First-principles data

With HSE06 on r²SCAN geometries, we obtain for an O atom (of a hydroxyl; neighbours Zn at 2.05 Å (which has 3 O), In at 2.14 Å (5 O); H at 0.973 Å; 0.97 Å from the defect) at interstitial H (charge -1; as a hydroxyl; nearest metals Zn at 2.6 Å, In at 2.8 Å, Ga at 2.9 Å, Ga at 2.9 Å and In at 3.1 Å) in reduced-density amorphous InGaZnO4 (ρ = 5.53 g cm⁻³) (remark: such values missed their lab check; a learned potential made the glass; it may ionize in a larger cell; metals trap two of the electrons, and in HSE06 such forms are almost never as stable as charge +1) a nuclear quadrupole coupling constant C_Q of ¹⁷O of -6.03 MHz and an EFG tensor asymmetry of 0.67.